Computed values

## TiN(111), with a full layer of NH in the places of the next N, surface N atom (bonded to 3 Ti; accepting an H bond from N; 0.1 Å above the adsorbate-free surface's top heavy atom) beside reacted NF3 (split into F2HN (with H from the slab, with no bond to the surface) and F (on Ti)), coverage 1.08 per nm²
r2SCAN+rVV10 results
remark: an idealized termination; other products may be lower
length of the shortest nitrogen–titanium bond: 1.85 Å
longest N-Ti bond distance: 1.96 Å
H···A distance as acceptor A in N–H···A: 1.94 Å